| compound | space group | case | theory | remark | work function [eV] |
|---|---|---|---|---|---|
| (001) OsGa₂ surface | Fddd, no. 70 | 10.9 Å slab | BLYP | - | 4.07 |
| (010) TiIr surface | Cmcm, no. 63 | 4.1 Å slab | HSE06 | - | 4.41 |
| NbCoP | P-62m | (10-10) surface, 5.2 Å film | r2SCAN | - | 3.87 |
| (112̄0) Nb₄AgSnC₂ surface | P6̄m2, no. 187 | 7.9 Å slab | HSE06 | - | 3.70 |
| (001) Ba₃Sr surface | Cmcm, no. 63 | 13.7 Å slab | r²SCAN+SOC | - | 2.43 |
| Sr₂LaAg₆ | - | (101̄0)-oriented film, film thickness ca. 14 Å, Miller–Bravais indices {11-20} in the hexagonal parent, Cu substitution at the outermost Ag positions | PBEsol | - | 3.07 |
| (100) V₃Ru₄Ni surface | I4/mmm, no. 139 | 10.5 Å slab | r²SCAN+rVV10 | - | 4.92 |
| (100) TaNb₂C₃ surface | P4/nmm, no. 129 | 4.7 Å slab | r²SCAN+SOC | - | 4.02 |
| (100) Ir₂CoNi surface | I4̄m2, no. 119 | 7.2 Å slab | PBEsol | - | 5.32 |
| Nb4GaC2P | P-6m2 | (11-20) surface, 4.8 Å film | r2SCAN | - | 3.82 |
| (010) Ti₄Ni₂P₃ surface | Amm2, no. 38 | 10.7 Å slab | r²SCAN+rVV10 | doubtful: the smearing may have much effect on the result | 3.71 |
| (110) uranium monoarsenide surface | Pm3̄m, no. 221 | 7.3 Å slab | HSE06 | - | 3.61 |
| Ti3MoNi2 | P4/mmm | (110) surface, 6.6 Å film | r²SCAN+rVV10 | - | 4.46 |
| (110) CaLaAuZn surface | F4̄3m, no. 216 | 5.2 Å slab | HISS+SOC | - | 2.89 |
| (101̄1) Au₇Ag₆ surface | R3̄m, no. 166 | 4.6 Å slab | vdW-DF-C09 | - | 4.86 |
| (101̄0) BaAu₅ surface | P6/mmm, no. 191 | 4.0 Å slab | HISS | - | 4.68 |